| Compound | Symmetry | System | Theory | Density of states within about 0.2 eV of the Fermi energy [states/eV per atom] | Spin polarization P close to the Fermi level [%] | Highest spin moment of any atom [μ_B] |
|---|---|---|---|---|---|---|
| CrRu2 | No. 12 | (001) face, 6.0 Å thick film | DFT (PBEsol) | 1.403 | -1.04 | 1.519 |